r2SCAN predicts that Sr(AsF6)F (P-1, #2) has an elastic constant (C44) of 24.1 GPa, an elastic constant (C55) of 9.0 GPa, an elastic constant (C66) of 14.9 GPa, an elastic constant (C14) of 2.9 GPa, an elastic constant (C15) of 3.0 GPa and an elastic constant (C16) of 4.1 GPa.
r2SCAN shifted to the HSE06 gap predicts that Ca2NdBiO6 (R3, #146) (remark: 4f levels left out) has an onset of direct absorption at 1 per μm of 3.90 eV, a computed onset above band gap of 0.23 eV, an onset of direct absorption at 10 per μm of 4.00 eV, a direct absorption at 589 nm of 0.00 per μm and an efficiency of an ideal solar cell 0.5 μm thick by direct absorption of 0.1 %.
r2SCAN gives Sr2Pt4Ge3P (P-4m2, #115) a mean Bader basin volume (Sr) of 17.4 Å³, a mean Bader basin volume (Pt) of 23.3 Å³, a mean Bader basin volume (Ge) of 16.3 Å³ and a mean Bader basin volume (P) of 17.2 Å³.
r2SCAN+rVV10 predicts that SeS2 (P1) has an elastic constant (C44) of 8.9 GPa, an elastic constant (C55) of 8.7 GPa, an elastic constant (C66) of 6.5 GPa, an elastic constant (C14) of 0.3 GPa, an elastic constant (C15) of -0.2 GPa and an elastic constant (C16) of -0.1 GPa.
r2SCAN gives RuCuZn6 (Cmmm, #65) an interband ε2 (3 eV) of 20 and an interband ε2 (5 eV) of 10.
HSE06 gives Cs2Tl3Br5 (C2/m, #12) a computed band gap of 3.53 eV.
r2SCAN predicts that Y3RhAl3Sn2 (P-62m, #189) has an electrons per atom (filled shells, Y 4d) of 2.1, a band centre from the Fermi level (filled shells, Y 4d) of -2.50 eV, an electrons per atom (filled shells, Rh 4d) of 8.4, a band centre from the Fermi level (filled shells, Rh 4d) of -2.95 eV, an electrons per atom (filled shells, Al 3p) of 2.2 and a band centre from the Fermi level (filled shells, Al 3p) of -3.41 eV.
r2SCAN gives K2CAsPO7 (P21/m, #11) a volume of 16.8 Å³ per atom.